Calculated properties

r2SCAN run on La2Mo2Si2C (space group C2/m) finished: plasma energy ħω_p = 1.79 eV, root-mean-square Fermi velocity = 3.42 ×10⁵ m/s, product of resistivity and mean free path = 59.5 ×10⁻¹⁶ Ω m², smallest intraband plasma frequency = 1.40 eV, largest principal plasma frequency = 2.12 eV, resistivity–mean free path product along the best axis = 44.7 ×10⁻¹⁶ Ω m²